* amorphous oxide of In and Zn in the atomic ratio 1:2, O atom (bonded to 2 In and 2 Zn; 3.54 Å from the defect) at an O vacancy holding one H (charge -1; as H on metal; the missing O was bonded to 1 In and 3 Zn; nearest metals In at 1.9 Å, Zn at 1.9 Å, Zn at 2.3 Å, Zn at 2.4 Å and Zn at 3.6 Å): r2SCAN (remark: not checked against measurements; a learned potential made the glass; it may ionize in a larger cell; metals trap two of the electrons, and in HSE06 such forms are almost never as stable as charge +1; without the cell's charged background, about 0.2 eV higher per unit of positive charge; with the core hole its sign may differ) initial-state O 1s core-level binding energy shift relative to the O average in the defect-free film -0.24 eV, ΔEB(O 1s, initial state) with respect to the same site in the defect-free cell 0.05 eV